With r²SCAN+SOC, we obtain for GaHf2C(11-20) (R-3m) (8.1 Å film) a work function of 3.35 eV.
With r²SCAN+rVV10, we obtain for Mg2SrP2O8 (P-3) (remark: doubtful) a hole effective mass (harmonic mean over directions) of 4.662 mₑ.
With r²SCAN, we obtain for Rh_Zn in ZnTe (P6422) (1 in 12) a total magnetic moment per cell of 1 Bohr magnetons and a highest spin moment of any atom of 0.665 Bohr magnetons.
Calculations on RhRu4Ti5 (P4/mmm) with optB88-vdW yield a near-Fermi-level density of states (DOS, window half-width ≈ 0.2 eV) of 0.429 states/eV per atom.
Calculations on Ca_W in 2H-WTe2 (P63/mmc) (1 in 8) with r²SCAN+rVV10 yield a computed gap between the highest occupied and lowest unoccupied levels of 0.000 eV.
Calculations on Pd2Se3 (Cmcm) with TASK yield a computed electronic band gap of 0.56 eV.
Calculations on Na3KH4S4 (P1) with PBEsol yield a ρ of 1.413 g/cc, an average distance from each atom to its closest neighbor of 1.858 Å, a lattice parameter a of 4.313 Å, a length of lattice vector b of 7.617 Å, a lattice constant c of 8.601 Å and an average distance between K and its 8 nearest neighbours of 3.283 Å.
Calculations on AlV3Nb2(10-10) (P63/mmc) (8.4 Å film) with PBEsol yield a near-Fermi-level density of states (DOS, window half-width ≈ 0.2 eV) of 1.192 states/eV per atom.
Calculations on Cr_Hf in AlB2-type HfB2 (12.5% Cr) with PBEsol yield a near-Fermi-level density of states (DOS, window half-width ≈ 0.4 eV) of 0.215 states/eV per atom.
With LDA, we obtain for V_Ir^× in IrB3 (P63/mmc) (32-atom cell, Ir-rich) (remark: doubtful: it includes the strain energy of another functional's geometry) a defect formation enthalpy ΔHf of 1.08 eV.
With LDA, we obtain for a neutral N vacancy (site 4 of 8) in SnSi5N8 (Pm) (28-atom cell) (remark: doubtful: the moment doesn't fit the electron count, so bands are partly filled on this k-mesh) a total magnetic moment per cell of 0.716 Bohr magnetons and a highest spin moment of any atom of 0.137 Bohr magnetons.
Calculations on AlIr2TiY (I-4m2) with optB88-vdW yield a near-Fermi-level density of states (DOS, window half-width ≈ 0.4 eV) of 0.745 states/eV per atom.
Calculations on a freestanding sheet of SnWS4 (Cm) (1 layer) with LDA yield a work function of 6.13 eV.
Calculations on Zr4CN3 (P4/mmm) with SOGGA11 yield a near-Fermi-level density of states (DOS, window half-width ≈ 0.4 eV) of 0.291 states/eV per atom.
With r²SCAN+rVV10, we obtain for Zr2BN(001) (Cmcm) (12.7 Å film) a near-Fermi-level density of states (DOS, window half-width ≈ 0.2 eV) of 0.346 states/eV per atom.
Calculations on Va_Si^× (10-fold site) in V8TiHfSi6 (C2) (32-atom cell) with PBEsol yield a near-Fermi-level density of states (DOS, window half-width ≈ 0.4 eV) of 0.860 states/eV per atom.